Al2TaC3 (No. 164), +2% (10-10) biaxial strain
functional: HSE06 hybrid DFT
lowest optical phonon at the zone centre (negative if imaginary): -60.59 cm⁻¹

ZrTaSi (No. 139), sheared by +3% between the [001] and [100] axes
functional: r2SCAN meta-GGA
lowest optical phonon at the zone centre (negative if imaginary): 133.2 cm⁻¹

tetragonal rutile VO2, under 10 GPa pressure
functional: HSE06 hybrid DFT
lowest optical phonon at the zone centre (negative if imaginary): -173.2 cm⁻¹

Hf2SnSe6 (No. 164), +1.5% (0001) biaxial strain
functional: PET-MAD-S 1.6+D3(BJ) (machine-learned potential)
lowest optical phonon at the zone centre (negative if imaginary): 16.79 cm⁻¹

Mg5S3Se2 (No. 8), +2.4% (001) biaxial strain
functional: r2SCAN meta-GGA
lowest optical phonon at the zone centre (negative if imaginary): 75.85 cm⁻¹
mean electronic relative permittivity: 3.978
long-wavelength refractive index (mean over directions): 1.994

La2AsSe (No. 123)
functional: HSE06 hybrid DFT
lowest optical phonon at the zone centre (negative if imaginary): 77.45 cm⁻¹

LuCuSn (P63/mmc)
functional: PET-OMAD-S (machine-learned potential)
lowest optical phonon at the zone centre (negative if imaginary): -102.6 cm⁻¹

Na2YCuI5Br (No. 1)
functional: DFT (PBEsol)
lowest optical phonon at the zone centre (negative if imaginary): 28.29 cm⁻¹
mean electronic relative permittivity: 4.074
long-wavelength refractive index (mean over directions): 2.018

Ga2NSb (Pmc21), +1.2% uniaxial strain along [100]
functional: PET-OMat-S (machine-learned potential)
lowest optical phonon at the zone centre (negative if imaginary): 52.06 cm⁻¹

C (Fd-3m), +2.25% shear strain between [001] and [110]
functional: r2SCAN meta-GGA
lowest optical phonon at the zone centre (negative if imaginary): 1293 cm⁻¹
mean electronic relative permittivity: 5.788
long-wavelength refractive index (mean over directions): 2.406
expt.: unstrained C (diamond, Fd-3m): electronic permittivity 5.9, refractive index 2.42 (visible light)

InGaY4N6 (No. 8)
functional: DFT (PBEsol)
lowest optical phonon at the zone centre (negative if imaginary): 89.03 cm⁻¹

Ir2Al3 (No. 164)
functional: HSE06 hybrid DFT
lowest optical phonon at the zone centre (negative if imaginary): 134.1 cm⁻¹

ZnHfN2 (No. 122), +0.8% (001) biaxial strain
functional: DFT (PBEsol)
lowest optical phonon at the zone centre (negative if imaginary): 133.6 cm⁻¹
mean electronic relative permittivity: 6.910
long-wavelength refractive index (mean over directions): 2.629
birefringence (extraordinary less ordinary index): 0.040

HfO2 (Pca21)
functional: r2SCAN meta-GGA
lowest optical phonon at the zone centre (negative if imaginary): 122.0 cm⁻¹
mean lattice thermal conductivity at 300 K: 10.98 W/(m K)
mean lattice thermal conductivity at 300 K with a single isotope of each element: 11.01 W/(m K)
expt.: HfO2 (monoclinic, P21/c): thermal conductivity 1.14 W/(m K)

stannite-type CuMn2InSe4
functional: MACE-MPA-0+D3(BJ) (machine-learned potential)
lowest optical phonon at the zone centre (negative if imaginary): 45.06 cm⁻¹

CsRbHOCl (No. 1)
functional: r2SCAN+D3(BJ)
lowest optical phonon at the zone centre (negative if imaginary): 27.55 cm⁻¹
mean electronic relative permittivity: 2.383
long-wavelength refractive index (mean over directions): 1.544

F (No. 166), under 1 GPa pressure
functional: HSE06+D3
lowest optical phonon at the zone centre (negative if imaginary): 34.30 cm⁻¹

NaAgYInI6 (No. 146), +1% (0001) biaxial strain
functional: HSE06 hybrid DFT
lowest optical phonon at the zone centre (negative if imaginary): 22.99 cm⁻¹

AlB4N5 (No. 44), +1% (001) biaxial strain
functional: r2SCAN meta-GGA
lowest optical phonon at the zone centre (negative if imaginary): 310.6 cm⁻¹
mean lattice thermal conductivity at 300 K: 164.5 W/(m K)
mean lattice thermal conductivity at 300 K with a single isotope of each element: 187.2 W/(m K)

B19 MoIr (Pmma), -2% uniaxial strain along [001]
functional: r2SCAN meta-GGA
lowest optical phonon at the zone centre (negative if imaginary): 83.95 cm⁻¹

Ga4Al3N3Sb4 (R3m)
functional: r2SCAN meta-GGA
lowest optical phonon at the zone centre (negative if imaginary): 28.92 cm⁻¹

ScPd2In2 (No. 164)
functional: DFT (PBEsol)
lowest optical phonon at the zone centre (negative if imaginary): 98.82 cm⁻¹
resistivity from phonons at 300 K (in the basal plane): 13.47 μΩ cm
resistivity from phonons at 300 K (along c): 6.473 μΩ cm
electron-phonon coupling constant λ: 0.187
electrons' mean free path at 300 K: 17.37 nm

Ca6SeS5 (No. 189)
functional: DFT (PBEsol)
lowest optical phonon at the zone centre (negative if imaginary): 123.4 cm⁻¹
mean electronic relative permittivity: 5.238
long-wavelength refractive index (mean over directions): 2.289
birefringence (extraordinary less ordinary index): 0.018

InGa3PBi3 (No. 156)
functional: HSE06 hybrid DFT
lowest optical phonon at the zone centre (negative if imaginary): 23.88 cm⁻¹

LaSeCl (No. 62)
functional: r2SCAN meta-GGA
lowest optical phonon at the zone centre (negative if imaginary): 59.63 cm⁻¹
mean lattice thermal conductivity at 300 K: 2.014 W/(m K)
mean lattice thermal conductivity at 300 K with a single isotope of each element: 2.031 W/(m K)

Cr2S3Se (No. 156), under 8 GPa pressure
functional: rVV10
lowest optical phonon at the zone centre (negative if imaginary): 51.72 cm⁻¹

TiCu2Ga (F-43m)
functional: DFT (PBEsol)
lowest optical phonon at the zone centre (negative if imaginary): 163.0 cm⁻¹
electron-phonon coupling constant λ: 0.380
electrons' mean free path at 300 K: 5.143 nm

Al5P2AsSb2 (No. 160), under biaxial strain of -3% in the (0001) plane, other dimensions fixed
functional: PET-OMat-S (machine-learned potential)
lowest optical phonon at the zone centre (negative if imaginary): 32.53 cm⁻¹

NaCl-type GaTe, -3% axial strain in the [111] direction
functional: DFT-LDA
lowest optical phonon at the zone centre (negative if imaginary): 92.61 cm⁻¹

KMgBiCl6 (No. 149)
functional: r2SCAN+D3(BJ)-ATM
lowest optical phonon at the zone centre (negative if imaginary): 26.26 cm⁻¹
mean electronic relative permittivity: 2.950
long-wavelength refractive index (mean over directions): 1.718
birefringence (extraordinary less ordinary index): -0.127

Mg2NiN2 (No. 12), +3% (001) biaxial strain
functional: DFT (PBEsol)
lowest optical phonon at the zone centre (negative if imaginary): 133.0 cm⁻¹

BaCdO2 (No. 152)
functional: WC
lowest optical phonon at the zone centre (negative if imaginary): 15.22 cm⁻¹